DFT results

1. AuTe2I in Pmma: r2SCAN+rVV10 states at the Fermi level 0.082 per eV per atom
2. NdCoAsO in P4/nmm: r2SCAN states at the Fermi level 0.23 per eV per atom
3. tetragonal Sm-Mn-Al compound SmMn4Al8 in I4/mmm: r2SCAN states at the Fermi level 0.31 per eV per atom
4. Y4Ge5Si2 in P2/m: r2SCAN states at the Fermi level 0.28 per eV per atom
5. rhombohedral Sr-Au-Zn compound Sr2Au6Zn3 in R-3c: r2SCAN states at the Fermi level 0.33 per eV per atom
6. hexagonal Mg-Ag-Au-Zn compound Mg3Ag3AuZn2 in P-62m: r2SCAN states at the Fermi level 0.25 per eV per atom
7. rhombohedral PtY8Te4Se3 in R-3m: r2SCAN+rVV10 states at the Fermi level 0.37 per eV per atom
8. orthorhombic La-Ag-Al compound LaAg4Al in Cmmm: r2SCAN states at the Fermi level 0.44 per eV per atom
9. orthorhombic Ca-Ru-Pd-Sn compound Ca2RuPdSn4 in Amm2: r2SCAN states at the Fermi level 0.39 per eV per atom
10. tetragonal Nd-Mg-Sn compound NdMgSn in I4/mmm: r2SCAN states at the Fermi level 0.39 per eV per atom
11. hexagonal Ni2AsTe in P-6m2: r2SCAN states at the Fermi level 0.61 per eV per atom
12. CoRh2Pt6 in C2/m: r2SCAN states at the Fermi level 0.99 per eV per atom
13. Sc6Fe2Ag in Immm: r2SCAN states at the Fermi level 1.05 per eV per atom
14. Zr3Nb2Ga3 in P63/mcm: r2SCAN states at the Fermi level 0.45 per eV per atom
15. hexagonal Mn-Rh-Sn compound MnRhSn in P6_3/mmc: r2SCAN states at the Fermi level 0.38 per eV per atom
16. orthorhombic Pu2ClF6 in Immm: r2SCAN+U states at the Fermi level 0.67 per eV per atom
17. orthorhombic Sr-Mg-In compound Sr5Mg2In in Pbam: r2SCAN states at the Fermi level 0.77 per eV per atom
18. tetragonal barium calcium niobium oxide (Ba5Ca2Nb3O15) in I4/m: r2SCAN states at the Fermi level 0.30 per eV per atom
19. monoclinic Ba-Pt-Au-Bi compound BaPtAuBi2 in P2_1/m: r2SCAN+rVV10 states at the Fermi level 0.31 per eV per atom
20. monoclinic La-Ga-Al compound La3Ga4Al7 in C2/m: r2SCAN states at the Fermi level 0.26 per eV per atom
21. trigonal Ba-La-Pd-Zn compound BaLaPd2Zn2 in P-3m1: r2SCAN states at the Fermi level 0.71 per eV per atom
22. tetragonal La-Ir-Au-Ga compound La2IrAu3Ga4 in P-4m2: r2SCAN states at the Fermi level 0.48 per eV per atom
23. tetragonal In-Ga-Sn compound InGa2Sn2 in P4/mbm: r2SCAN states at the Fermi level 0.48 per eV per atom
24. monoclinic Ca-Pd-Ga compound Ca2PdGa3 in Cm: r2SCAN states at the Fermi level 0.32 per eV per atom
25. orthorhombic silver gold antimonide (Ag2Au6Sb) in Cmmm: r2SCAN states at the Fermi level 0.30 per eV per atom
26. Sc3NiSn2 in Pnma: r2SCAN states at the Fermi level 0.40 per eV per atom
27. cubic W-Fe-Zn compound WFe2Zn in Fm-3m: r2SCAN states at the Fermi level 0.28 per eV per atom
28. orthorhombic Sm-Co-In compound Sm6Co2In in Immm: r2SCAN states at the Fermi level 0.70 per eV per atom
29. cubic cerium plutonium oxide (CePu2O4) in Fd-3m: r2SCAN+U states at the Fermi level 0.48 per eV per atom
30. orthorhombic cobalt niobium telluride (CoNbTe2) in Cmce: r2SCAN+rVV10 states at the Fermi level 0.54 per eV per atom
31. La3RhGa in C2/m: r2SCAN states at the Fermi level 0.75 per eV per atom
32. tetragonal calcium copper aluminum sulfide (CaCu2AlS4) in I-42m: r2SCAN states at the Fermi level 0.33 per eV per atom